Crystal; Space group; Case; Functional; Remark; Result
CuO6PbSc2; P-6m2; -; LDA; -; "density of states within about 0.2 eV of the Fermi energy 0.340 states/eV per atom; spin polarization around the Fermi energy 11.28 %; max. atomic spin moment ms 0.066 μ_B"
BBi2In; R3m; -; r²SCAN; -; "density of states within about 0.2 eV of the Fermi energy 0.497 states/eV per atom; average electron speed at the Fermi level 6.619 10⁵ m/s"
O6Pb2RuTi; P4/mmm; -; GGA-PBEsol; -; "density of states within about 0.2 eV of the Fermi energy 0.366 states/eV per atom; G_VRH 79.87 GPa; isotropic Young's modulus in the Voigt–Reuss–Hill (VRH) scheme 211.2 GPa; elastic tensor component C11 304.4 GPa; elastic tensor component C12 175.0 GPa; elastic tensor component C13 125.6 GPa"
HfN3NbTi; P3m1; using the TiTaNbN3 cell parameters; RPBE; -; density of states within about 0.2 eV of the Fermi energy 0.381 states/eV per atom
Ru5Ta3W2; P2/m; -2% (001) biaxial strain; r²SCAN; -; density of states within about 0.2 eV of the Fermi energy 0.606 states/eV per atom
fcc molybdenum; -; -; AM05; -; "density of states within about 0.2 eV of the Fermi energy 1.238 states/eV per atom; average electron speed at the Fermi level 5.636 10⁵ m/s"
MoS2Se2Sn; P3m1; -; optB88-vdW; -; density of states within about 0.2 eV of the Fermi energy 0.278 states/eV per atom
HgTe (mercury(II) telluride); P63/mmc; -; GGA-PBE; doubtful; density of states within about 0.2 eV of the Fermi energy 0.242 states/eV per atom
HfSi; Cmmm; -; LAK; -; "density of states within about 0.2 eV of the Fermi energy 0.422 states/eV per atom; average electron speed at the Fermi level 5.708 10⁵ m/s"
WMoN2; P3m1; +0.5% biaxial strain in the (0001) plane; vdW-DF-cx; -; density of states within about 0.2 eV of the Fermi energy 0.332 states/eV per atom
MoRu4; P-6m2; +1% (0001) biaxial strain; WC; -; density of states within about 0.2 eV of the Fermi energy 0.949 states/eV per atom
δ2-molybdenum mononitride; -; +2.25% (10-10) biaxial strain; GGA-PBEsol; -; "density of states within about 0.2 eV of the Fermi energy 0.524 states/eV per atom; average electron speed at the Fermi level 6.415 10⁵ m/s"